Computed values

| crystal | system | functional | remark | vertical emission energy if radiative (electron capture at charge -2) [eV] | vertical photoionization energy (electron release from charge -3) [eV] |
|---|---|---|---|---|---|
| monoclinic HfO2 | complex formed by Ba incorporated on the Hf sublattice and an interstitial H atom, spin magnetic moments of 1 and 0 μB in charge states -2 and -3, respectively | DD-r²SCAN | one charge is never the lowest (negative U); such values missed their lab check | 1.53 | 5.14 |